Computed values

HSE06-D3(BJ)//r²SCAN+rVV10 predicts that the reaction O-V(NMe2)3* + H2O → O-V(NMe2)2(OH)* + HNMe2 (co-reactant's ligand exchange; following O-H* + V(NMe2)4 → O-V(NMe2)3* + HNMe2; the grafted V is bonded to one O of the surface) on α-cristobalite SiO2(101) with 4.9 single silanols per nm² (1.63 nm² cell) (remark: not checked against measurements; the reference surface isn't in its lowest form; the reference surface relaxed to a lower form) has an energy of adsorption before reaction, with negative values for bound states of -0.53 eV, an energy change on going from the separated reactants to the separated products of -0.14 eV, a reaction energy at the most stable site found, from separated reactants to separated products of -0.39 eV, a reaction energy from separated reactants to adsorbed products, before desorption of -0.74 eV and an energy required to desorb the gaseous product of 0.61 eV.